Computed values

compound	symmetry	system	theory	remark	result
Cs2F6NaZn	Fm-3m	-	PET-MAD-S 1.6 (machine-learned potential)	-	ΔE_f -2.66 eV atom⁻¹
S8SnW2	P-3m1	-	r2SCAN+D3(BJ)	-	density of electronic states g(E) within roughly 0.4 eV on either side of the Fermi level 0.401 states/eV per atom
ZrNi3Ge2Si2	Pm	-	DFT (r2SCAN)	doubtful	longest Ni–X distance (X = first-shell neighbor) 2.949 angstrom
FeZn2InN	P4/mmm	-	PET-OMat-S (machine-learned potential)	not the ground state	frequency of the lowest Γ-point optical mode (negative values denote imaginary frequencies) -89.15 cm⁻¹
HgMg3S2Te2	R3m	-	MACE-MPA-0 (machine-learned potential)	-	volume 29.4 Å3/atom
Mg3Se2Te2Zn	Pmm2	-	PET-OMAD-S (machine-learned potential)	-	frequency of the lowest Γ-point optical mode (negative values denote imaginary frequencies) 44.74 cm⁻¹
C28H20N2O4	C2/c	1.5 GPa	PET-OMat-S+D3(BJ) (machine-learned potential)	-	frequency of the lowest Γ-point optical mode (negative values denote imaginary frequencies) 34.08 cm⁻¹
MgTe	I4/m	-	SevenNet-l3i5 (machine-learned potential)	-	G_H 9.37 GPa; E_Hill 25.58 GPa; elastic tensor component C11 47.65 GPa; elastic tensor component C12 22.87 GPa; elastic tensor component C13 18.52 GPa; elastic tensor component C33 71.26 GPa